Computed values

trigonal Ba3CaSn2O6 (P-3m1)
functional: r2SCAN
crystal density: 5.70 g cm⁻³
energy relative to the most stable decomposition products: -12 meV atom⁻¹
E_coh: 5.18 eV atom⁻¹

tetragonal ordered In0.75Ga0.25Te (I-42m)
functional: r2SCAN
crystal density: 5.96 g cm⁻³
energy relative to the most stable decomposition products: 101 meV atom⁻¹
E_coh: 2.76 eV atom⁻¹

yavapaiite-type BaHf(PO4)2
functional: HSE06
calculated lowest direct bandgap: 6.91 eV

rhombohedral Li4Cu3Ni3Te2O16 (R32)
functional: r2SCAN
shear modulus: 55 GPa
Young's modulus (Y): 144 GPa

Ag2BeSnS4 (I-4)
functional: r2SCAN+rVV10
net magnetization: 0.00 μB per atom

stannite-type Cu2CdSiTe4, V_Cd^{0} center
functional: r2SCAN+rVV10
total magnetic moment change ΔM upon vacancy formation: 0.00 Bohr magnetons

tetragonal Tm5Ni2Bi (I4/mcm)
functional: r2SCAN
crystal density: 10.32 g cm⁻³
energy relative to the most stable decomposition products: 14 meV atom⁻¹
DOS at the Fermi level: 0.87 per eV per atom

triclinic LiAg4In3 (P-1)
functional: r2SCAN
volume per atom: 18.9 Å3/atom